{"formula": "Au₄Ag", "sg": "I4/m, no. 87", "case": "Zn_Ag, x_Zn = 16.7%", "xc": "HSE", "density of states within about 0.4 eV of the Fermi level [states/eV per atom]": 0.227}
{"formula": "La₂ScTiO₆", "sg": "P2₁/c, no. 14", "xc": "MACE-MPA-0 (machine-learned potential)", "remark": "without LO-TO splitting", "top optical phonon [cm-1]": 563}
{"formula": "Au3Ag4", "sg": "C2/m", "xc": "PET-OMat-S (machine-learned potential)", "bulk modulus [GPa]": 102}
{"formula": "K2UO4", "sg": "I4/mmm", "case": "(001) surface, 19.8 Å film", "xc": "r²SCAN", "ionization energy [eV]": 4.17}